We ran r²SCAN on CsCl-type TmIr and found that its real permittivity ε′ at 633 nm is -12 and its dielectric loss factor ε″ at 633 nm wavelength is 11. We ran r²SCAN on Ni<sub>5</sub>Zn<sub>4</sub>Al [P4/mmm, tetragonal] and found that its real permittivity ε′ at 633 nm is -8.0 and its dielectric loss factor ε″ at 633 nm wavelength is 14. We ran r²SCAN on MgMoRh<sub>6</sub> [P4/mmm, tetragonal] and found that its real permittivity ε′ at 633 nm is -18 and its dielectric loss factor ε″ at 633 nm wavelength is 46. When Ca3Pt2Zn2As4 [P-3m1] is calculated with r²SCAN, the real permittivity ε′ at 633 nm is 3.3 and the dielectric loss factor ε″ at 633 nm wavelength is 7.2. We ran r²SCAN on L12 TiIr<sub>3</sub> [Pm-3m, cubic] and found that its real permittivity ε′ at 633 nm is 27 and its dielectric loss factor ε″ at 633 nm wavelength is 35. We ran r²SCAN on ordered ScPt<sub>2</sub>Ge<sub>0.5</sub>Si<sub>0.5</sub> [Amm2, orthorhombic] and found that its real permittivity ε′ at 633 nm is 15 and its dielectric loss factor ε″ at 633 nm wavelength is 21. We ran r²SCAN on CaAg3Al2 [P6/mmm] and found that its real permittivity ε′ at 633 nm is -5.5 and its dielectric loss factor ε″ at 633 nm wavelength is 13. When Y<sub>6</sub>GeP<sub>2</sub>Se<sub>3</sub> [C2/m, monoclinic] is calculated with r²SCAN, the real permittivity ε′ at 633 nm is 5.0 and the dielectric loss factor ε″ at 633 nm wavelength is 6.4. When SrNiGa<sub>2</sub> [Cmcm, orthorhombic] is calculated with r²SCAN, the real permittivity ε′ at 633 nm is -4.1 and the dielectric loss factor ε″ at 633 nm wavelength is 9.1. We ran r²SCAN on HfNb2Mo [Immm] and found that its real permittivity ε′ at 633 nm is -0.62 and its dielectric loss factor ε″ at 633 nm wavelength is 25. We ran r²SCAN on Pt<sub>5</sub>AgSi [P4/mmm, tetragonal] and found that its real permittivity ε′ at 633 nm is -9.5 and its dielectric loss factor ε″ at 633 nm wavelength is 23. We ran r²SCAN on Ba2Ag5Zn5 [Amm2] and found that its real permittivity ε′ at 633 nm is -13 and its dielectric loss factor ε″ at 633 nm wavelength is 14.